{"compound": "RbK2Mg2F7", "space_group": "I4/mmm", "method": "r²SCAN with spin–orbit coupling", "valence spin splitting [meV]": 0.00, "valence spin splitting coefficient α [eV Å]": 0.00, "conduction spin splitting [meV]": 0.00, "conduction spin splitting coefficient α [eV Å]": 0.00}
{"compound": "Y3SiO", "space_group": "Pnma", "method": "DFT (r2SCAN)", "mean Bader charge (Y) [e]": 1.36, "mean Bader charge (Si) [e]": -2.54, "mean Bader charge (O) [e]": -1.54}
{"compound": "CsAlW2O8", "space_group": "P-3m1", "method": "DFT (r2SCAN)", "nearest neighbours (W–O) [Å]": 1.74, "nearest neighbours (Al–O) [Å]": 1.89, "nearest neighbours (Cs–O) [Å]": 3.30}
{"compound": "D024 TiPd3", "space_group": "P6_3/mmc", "method": "DFT (r2SCAN)", "interband ε2 (0.5 eV)": 11, "interband ε2 (0.75 eV)": 19, "interband ε2 (1 eV)": 29, "interband ε2 (1.25 eV)": 38, "interband ε2 (1.5 eV)": 49, "interband ε2 (2 eV)": 55}
{"compound": "BaTe", "space_group": "Pm-3m", "method": "r²SCAN+rVV10", "mean Bader basin volume (Ba) [Å³]": 28.6, "mean Bader basin volume (Te) [Å³]": 46.1}
{"compound": "KAlAs2O7", "space_group": "P-1", "method": "DFT (r2SCAN)", "mean Bader basin volume (K) [Å³]": 20.2, "mean Bader basin volume (Al) [Å³]": 3.2, "mean Bader basin volume (As) [Å³]": 7.6, "mean Bader basin volume (O) [Å³]": 15.5}
{"compound": "AcCrGeO6", "space_group": "P-31c", "method": "r²SCAN+U", "magnetisation [T]": 0.10}
{"compound": "Zr8O3N", "space_group": "C2/m", "method": "DFT (r2SCAN)", "unscreened plasma energy of free electrons [eV]": 2.95, "least unscreened plasma energy over polarisations [eV]": 2.55, "lowest plasmon [eV]": 15.72, "sunlight absorbed by an opaque piece [%]": 47, "daylight through a 10 nm film [%]": 29, "width of hyperbolic range [eV]": 0.00}